Formula	Case	Theory	Remark	Result
the reaction CH3OH* → CH3* + OH* on Ir(111) precovered with 2.9 PF3 per nm²	1.03 nm² cell	harmonic transition-state theory on optB88-vdW//rev-vdW-DF2	the same calculation in rev-vdW-DF2 missed its lab check on clean surfaces' barriers	log10 kf(200 °C) in s⁻¹ -6.4; log10 kf(300 °C) in s⁻¹ -2.9; log10 kf(400 °C) in s⁻¹ -0.5; common logarithm of the rate constant of the back reaction in s⁻¹ per site, at 300 °C and unit coverages -4.0; log₁₀ of the reaction probability per gas-surface collision at 300 °C, without blocking by the layer -12.7
Rh(CH₂CHCH₂)₃* → Rh(CH₂CHCH₂)₂(CH₂CHCH)* + H* on Rh(211) precovered with 11.2 H/nm²	in-plane cell area 1.78 nm²	harmonic transition-state theory on RPBE//rev-vdW-DF2	only an estimate, as no saddle converged; may be too fast, as any rise to the separated fragments isn't counted; the reactant is unbound in this method, so this means little	log10 kf(200 °C) in s⁻¹ 9.3; log10 kf(300 °C) in s⁻¹ 10.0; log10 kf(400 °C) in s⁻¹ 10.6
bond-breaking step MoO₂I₂* → MoOI₂* + oxygen adatom on molybdenum (110) with a preadsorbed C₂H₅ density of 3.6 nm⁻²	in-plane cell area 1.12 nm²	harmonic transition-state theory on rev-vdW-DF2	this method missed its lab check on clean surfaces' barriers; the layer rearranges into a higher form than its reference, and a lower one may exist; may be too fast, as any rise to the separated fragments isn't counted	log10 kf(200 °C) in s⁻¹ 6.0; log10 kf(300 °C) in s⁻¹ 7.2; log10 kf(400 °C) in s⁻¹ 8.0; log₁₀ of the reaction probability per gas-surface collision at 300 °C, without blocking by the layer 0.0